DFT results

1. FeZn2 in #139: r2SCAN meta-GGA total magnetic moment per atom 0.9 Bohr magnetons per atom
2. Zn4Al in #166: r2SCAN meta-GGA total magnetic moment per atom 0.0 Bohr magnetons per atom
3. Y4RuCd in #216: r2SCAN meta-GGA total magnetic moment per atom 0.0 Bohr magnetons per atom
4. Sm2MgSe4 in #227: r2SCAN meta-GGA (remark: 4f moments left out) total magnetic moment per atom 0.0 Bohr magnetons per atom
5. CoTe2 in P-3m1: r²SCAN+rVV10 total magnetic moment per atom 0.0 Bohr magnetons per atom
6. Sb3TeSe2 in P-3m1: r²SCAN+D4 total magnetic moment per atom 0.0 Bohr magnetons per atom
7. KBa2As in P-3m1: r2SCAN meta-GGA (remark: the magnetic order is undecided) total magnetic moment per atom 0.2 Bohr magnetons per atom
8. CdAl4Sb4S in I-4: r2SCAN meta-GGA total magnetic moment per atom 0.0 Bohr magnetons per atom
9. Mn8Ir in #139: r2SCAN meta-GGA total magnetic moment per atom 0.0 Bohr magnetons per atom
10. Sc3Zn2Al in #65: r2SCAN meta-GGA total magnetic moment per atom 0.0 Bohr magnetons per atom
11. LaTeCl in #62: optB86b-vdW total magnetic moment per atom 0.0 Bohr magnetons per atom
12. CoAl6 in #63: GGA-PBEsol total magnetic moment per atom 0.0 Bohr magnetons per atom
13. Bi3ScS6 in #148: HSE06 hybrid DFT total magnetic moment per atom 0.0 Bohr magnetons per atom
14. Co2Ir in #63: r2SCAN meta-GGA total magnetic moment per atom 1.6 Bohr magnetons per atom
15. CaNi7O12 in #204: r2SCAN meta-GGA total magnetic moment per atom 0.3 Bohr magnetons per atom
16. bcc Ba: r²SCAN+rVV10 total magnetic moment per atom 0.0 Bohr magnetons per atom
17. CaNiGe2O6 in #15: r²SCAN+U total magnetic moment per atom 0.0 Bohr magnetons per atom
18. Ba3CaSi2 in Ibam: optB86b-vdW total magnetic moment per atom 0.0 Bohr magnetons per atom
19. Mg2InGe2 in #127: r2SCAN meta-GGA total magnetic moment per atom 0.0 Bohr magnetons per atom
20. Sc2CoIn in #123: GGA-PBEsol (remark: the magnetic order is undecided) total magnetic moment per atom 0.1 Bohr magnetons per atom
21. HgInGa3As4S in #160: r²SCAN+rVV10 total magnetic moment per atom 0.0 Bohr magnetons per atom
22. V6RhSi in #200: r²SCAN+rVV10 total magnetic moment per atom 0.0 Bohr magnetons per atom
23. Zr2PbN in #194: r2SCAN meta-GGA total magnetic moment per atom 0.0 Bohr magnetons per atom
24. Cs2Th3Te6 in #12: r²SCAN+rVV10 total magnetic moment per atom 0.0 Bohr magnetons per atom